DFT results

gas-phase dissociative ionization e⁻ + Hf(NMe2)2(OEt) → Hf(NMe2)2⁺ + OEt + 2 e⁻ by PBE0-D3(BJ)//ωB97X-D3(BJ) (remark: not checked against measurements; a structure keeps a stray imaginary mode) => Eth (thermochemical, 0 K) 10.50 eV
gas-phase dissociative ionization e⁻ + ZnH(OtBu) → Zn(OtBu) + H⁺ + 2 e⁻ by ωB97M-V//ωB97X-D3(BJ) (remark: not checked against measurements) => Eth (thermochemical, 0 K) 16.94 eV
gas-phase dissociative electron attachment e⁻ + SeH(tBu) → Se(tBu)⁻ + H by ωB97M-V//ωB97X-D3(BJ) (remark: not checked against measurements) => Eth (thermochemical, 0 K) 1.34 eV
the gas-phase ion-pair formation e⁻ + Ni(O)H → NiH⁺ + O⁻ + e⁻ by B2GP-PLYP-D3(BJ)//ωB97X-D3(BJ) (remark: not checked against measurements; a ground state's spin is unsure) => Eth (thermochemical, 0 K) 9.89 eV
gas-phase dissociative electron attachment e⁻ + GaH3(PMe3) → GaH2(PMe3)⁻ + H by ωB97M-V//ωB97X-D3(BJ) (remark: not checked against measurements) => Eth (thermochemical, 0 K) 2.76 eV
gas-phase dissociative electron attachment e⁻ + tBuSH → tBu⁻ + SH, parent molecule: tert-butanethiol by B2GP-PLYP-D3(BJ)//ωB97X-D3(BJ) (remark: not checked against measurements) => Eth (thermochemical, 0 K) 3.10 eV
gas-phase dissociative ionization e⁻ + BH(NMe2)2 → BH(NMe2) + NMe2⁺ + 2 e⁻ by B2GP-PLYP-D3(BJ)//ωB97X-D3(BJ) (remark: not checked against measurements; a ground state's spin is unsure; the ion is taken intact, though it has a lower isomer) => Eth (thermochemical, 0 K) 13.56 eV
dissociative attachment process e + MoOFCl → Cl + MoOF⁻ in the gas phase by PBE0-D3(BJ)//ωB97X-D3(BJ) (remark: not checked against measurements) => Eth (thermochemical, 0 K) 3.19 eV
gas-phase dissociative electron attachment e⁻ + PGMEA → CH3CHOC(O)CH3 + CH2OMe⁻ (rearranged), parent molecule: 1-methoxy-2-propyl acetate by r2SCAN-D4//ωB97X-D3(BJ) (remark: not checked against measurements) => Eth (thermochemical, 0 K) 1.46 eV
the gas-phase dissociative electron attachment e⁻ + HfMe3 → HfMe2⁻ + CH3 by PBE0-D3(BJ)//ωB97X-D3(BJ) (remark: not checked against measurements) => Eth (thermochemical, 0 K) 2.74 eV
ion-pair production in the gas phase (e + AlH(NH3) → NH3⁺ + AlH⁻ + e) by CCSD(T)//ωB97X-D3(BJ) (remark: not checked against measurements) => Eth (thermochemical, 0 K) 10.45 eV
gas-phase DEA reaction SiCl3I + e⁻ → SiCl2I + Cl⁻ by r2SCAN-D4//ωB97X-D3(BJ) (remark: not checked against measurements) => Eth (thermochemical, 0 K) 0.82 eV
gas-phase dissociative electron attachment e⁻ + HfCp2(OMe) → HfCp(OMe) + Cp⁻ by r2SCAN-D4//ωB97X-D3(BJ) (remark: not checked against measurements) => Eth (thermochemical, 0 K) 2.68 eV
the gas-phase dissociative electron attachment e⁻ + Si(OH)(OtBu) → Si(OtBu) + OH⁻ by CCSD(T)//ωB97X-D3(BJ) (remark: not checked against measurements) => Eth (thermochemical, 0 K) 3.55 eV
gas-phase dissociative electron attachment e⁻ + PH2(OiPr) → PH(OiPr)⁻ + H by B2GP-PLYP-D3(BJ)//ωB97X-D3(BJ) (remark: not checked against measurements) => Eth (thermochemical, 0 K) 2.44 eV
gas-phase dissociative ionization e⁻ + HfMeF → HfF⁺ + CH3 + 2 e⁻ by ωB97M-V//ωB97X-D3(BJ) (remark: not checked against measurements; the spin-orbit correction may lower a closed shell slightly too much; spin-contaminated) => Eth (thermochemical, 0 K) 10.06 eV